| compound | symmetry | theory | result |
|---|---|---|---|
| AlN₃Ti₂ | No. 164 | PBE | electronic density of states near the Fermi level (within about 0.2 eV) 0.268 states/eV per atom; Voigt–Reuss–Hill shear modulus 182.5 GPa; Hill Young's modulus E_H 445.0 GPa; C11 504.9 GPa; C12 155.5 GPa; C13 130.3 GPa |
| BGaSb₂ | No. 156 | r2SCAN | electronic density of states near the Fermi level (within about 0.2 eV) 0.059 states/eV per atom |